Simulation summary

crystal & space group & theory & tuned share of exact exchange at short range [%] & spread of the Wannier function that it's tuned on [Å²] \\
\hline
sodium hexafluorohafnate & R3 & an optimally tuned hybrid (PBE-based) & 46.0 & 0.60 \\
hafnium oxide & Pca21 & an optimally tuned hybrid (PBE-based) & 26.1 & 1.06 \\
BiAlO3 & Cm & an optimally tuned hybrid (PBE-based) & 22.4 & 1.75 \\
BiCdO2I & P21/m & an optimally tuned hybrid (PBE-based) & 38.8 & 2.44 \\
lead(II) oxide & P4/nmm & an optimally tuned hybrid (PBE-based) & 17.0 & 3.41 \\
AuAlTe2 & Ibam & an optimally tuned hybrid (PBE-based) & 32.2 & 3.45 \\
BaCd(CO3)2 & R-3c & an optimally tuned hybrid (PBE-based) & 33.9 & 2.00 \\
Mg2SeS & R-3m & an optimally tuned hybrid (PBE-based) & 37.0 & 2.26 \\
CsCuO & Cmcm & an optimally tuned hybrid (PBE-based) & 27.4 & 2.05 \\
yttrium metaphosphate & C2221 & an optimally tuned hybrid (PBE-based) & 37.5 & 0.97 \\
In4SnTeBr4 & Imm2 & an optimally tuned hybrid (PBE-based) & 25.7 & 4.06 \\
CaHgO2 & R-3m & an optimally tuned hybrid (PBE-based) & 24.5 & 1.03 \\
MgAl2Te4 & P-42m & an optimally tuned hybrid (PBE-based) & 37.4 & 2.85 \\
K2AgAsSe4 & I-42m & an optimally tuned hybrid (PBE-based) & 33.2 & 2.24 \\
Rb2Te & R-3 & an optimally tuned hybrid (PBE-based) & 44.4 & 3.23 \\
RbLuW2O8 & C2/c & an optimally tuned hybrid (PBE-based) & 23.5 & 1.27 \\
potassium hexachlorohafnate & P21/c & an optimally tuned hybrid (PBE-based) & 46.2 & 1.40 \\
LiYTe2 & R-3m & an optimally tuned hybrid (PBE-based) & 34.9 & 3.14 \\
tetragonal barium tungstate & - & an optimally tuned hybrid (PBE-based) & 25.6 & 1.09 \\
Sn2SI2 & C2/m & an optimally tuned hybrid (PBE-based) & 35.9 & 3.09 \\
RbLaS2 & R-3m & an optimally tuned hybrid (PBE-based) & 32.2 & 2.50 \\
scheelite SrWO4 & I41/a & an optimally tuned hybrid (PBE-based) & 25.4 & 1.08 \\
LiTlS2 & I-42d & an optimally tuned hybrid (PBE-based) & 26.9 & 2.01 \\
Ba7O2H7Cl3 & R3m & an optimally tuned hybrid (PBE-based) & 37.6 & 2.32 \\
Y3AlO6 & Cmc21 & an optimally tuned hybrid (PBE-based) & 27.1 & 1.22 \\
La4O4Se3 & Amm2 & an optimally tuned hybrid (PBE-based) & 30.1 & 2.70 \\
Cs2SnI2Br4 & I4/mmm & an optimally tuned hybrid (PBE-based) & 41.9 & 2.57 \\
Ba2TiPoO6 & R-3 & an optimally tuned hybrid (PBE-based) & 20.5 & 1.38 \\
Rb2LiAlF6 & Fm-3m & an optimally tuned hybrid (PBE-based) & 45.3 & 0.86 \\
TlSrIO6 & P-6c2 & an optimally tuned hybrid (PBE-based) & 25.8 & 3.00 \\
BaSrAu4O4 & I-4m2 & an optimally tuned hybrid (PBE-based) & 31.7 & 1.27 \\
Tl2SnBr6 & Fm-3m & an optimally tuned hybrid (PBE-based) & 37.9 & 1.92 \\